Simulation summary

r²SCAN predicts that Y2Ir3Ga in P63/mmc has an enthalpy of formation of -0.91 eV per atom.